First-principles data

r2SCAN+U+rVV10 predicts that SnMoO2 [P2/c] (at 600 K) has a size of cubic forces relative to harmonic forces in per cent for classical thermal motion of 25, a 4ph percentage of the scattering rate of heat-carrying modes of 26 and a percentage of lattice thermal conductivity from wave-like tunnelling of 8. r²SCAN predicts that trigonal ZnSnTeO₆ [P321, no. 150] (calculated at 300 K) has a size of cubic forces relative to harmonic forces in per cent for classical thermal motion of 13, a 4ph percentage of the scattering rate of heat-carrying modes of 8 and a percentage of lattice thermal conductivity from wave-like tunnelling of 7. r²SCAN predicts that orthorhombic BaMgTe₂O₇ [Ama2, no. 40] (calculated at 300 K) has a size of cubic forces relative to harmonic forces in per cent for classical thermal motion of 14, a 4ph percentage of the scattering rate of heat-carrying modes of 10 and a percentage of lattice thermal conductivity from wave-like tunnelling of 9. r²SCAN predicts that hexagonal VSe (vanadium(II) selenide) [P6₃/mmc, no. 194] (calculated at 300 K) has a size of cubic forces relative to harmonic forces in per cent for classical thermal motion of 18, a 4ph percentage of the scattering rate of heat-carrying modes of 10 and a percentage of lattice thermal conductivity from wave-like tunnelling of 1.